Computed values

- amorphous SiO2 with surface densities of 2.1 OSi(CH3)3 and 2.1 OH per nm², surface C atom (bonded to 3 H, and to C of the adsorbate; 0.2 Å below the adsorbate-free surface's top heavy atom) beside reacted 2,2,6,6-tetramethyl-3,5-heptanedione (enol) (turned into C12H23O2 (with CH3 from the slab, on Si)), surface coverage 0.69 nm⁻²: r²SCAN ΔSCF on r²SCAN+rVV10 geometries (remark: its lab check passed, but had no case like this; one small patch, and a learned potential made the glass; the surface is metastable, as it has a lower form; other products may be lower) core-level C 1s binding energy (from the vacuum level of the adsorbate-free surface, calibrated to one measured line) 289.00 eV
- bare α-Al2O3(0001), C atom (bonded to H and C, and to O of the surface) of intact adsorbed C2H2, coverage 0.73 per nm²: r²SCAN ΔSCF on r²SCAN+rVV10 geometries core-level C 1s binding energy (from the vacuum level of the adsorbate-free surface, calibrated to one measured line) 290.61 eV
- a-HfO2 with F coverage of 6.7 nm⁻², C atom (bonded to O and 2 C; one of 2 alike) of intact adsorbed acetylacetone (enol), surface coverage 0.84 nm⁻²: PBEsol ΔSCF on r²SCAN+rVV10 geometries (remark: its lab check passed, but had no case like this; one small patch, and a learned potential made the glass; the surface is metastable, as it has a lower form; less sure, as electrons probably drifted into a level that the hole pulls down) core-level C 1s binding energy (from the vacuum level of the adsorbate-free surface, calibrated to one measured line) 293.47 eV